DFT results

transition-state theory on PBE0-D3(BJ) run on the gas-phase reaction MoCl6 + H2O → MoCl5(OH) + HCl (remark: not checked against measurements; the barrier from the reactants' complex may be much higher) finished: log10 of the pseudo-first-order rate coefficient (s⁻¹) at 200 °C under 100 Pa of the co-reactant = -4.5, log10 of the pseudo-first-order rate coefficient (s⁻¹) at 300 °C under 100 Pa of the co-reactant = -3.1, log10 of the pseudo-first-order rate coefficient (s⁻¹) at 400 °C under 100 Pa of the co-reactant = -2.1
transition-state theory on ωB97M(2)//PBE0-D3(BJ) run on gas-phase reaction MoO2(acac)2 + H2 → MoO2H(acac) + Hacac, acac: acetylacetonato (remark: not checked against measurements) finished: log10 of the pseudo-first-order rate coefficient (s⁻¹) at 200 °C under 100 Pa of the co-reactant = -12.1, log10 of the pseudo-first-order rate coefficient (s⁻¹) at 300 °C under 100 Pa of the co-reactant = -9.2, log10 of the pseudo-first-order rate coefficient (s⁻¹) at 400 °C under 100 Pa of the co-reactant = -7.2
transition-state theory on ωB97M-V//PBE0-D3(BJ) run on gas-phase reaction Co(MeCp)(chd) + NH3 → Co(NH2)(chd) + MeCpH, chd: 1,3-cyclohexadiene (remark: not checked against measurements; unsure, as CCSD(T) disagrees; spin-contaminated; the products need a change of spin; the barrier from the reactants' complex may be much higher) finished: log10 of the pseudo-first-order rate coefficient (s⁻¹) at 200 °C under 100 Pa of the co-reactant = -18.1, log10 of the pseudo-first-order rate coefficient (s⁻¹) at 300 °C under 100 Pa of the co-reactant = -14.4, log10 of the pseudo-first-order rate coefficient (s⁻¹) at 400 °C under 100 Pa of the co-reactant = -11.7
transition-state theory on CCSD(T)//PBE0-D3(BJ) run on gas-phase reaction Sb(OEt)3 + H2O → Sb(OH)(OEt)2 + EtOH (remark: not checked against measurements; the barrier from the reactants' complex may be much higher) finished: log10 of the pseudo-first-order rate coefficient (s⁻¹) at 200 °C under 100 Pa of the co-reactant = -3.6, log10 of the pseudo-first-order rate coefficient (s⁻¹) at 300 °C under 100 Pa of the co-reactant = -2.7, log10 of the pseudo-first-order rate coefficient (s⁻¹) at 400 °C under 100 Pa of the co-reactant = -2.0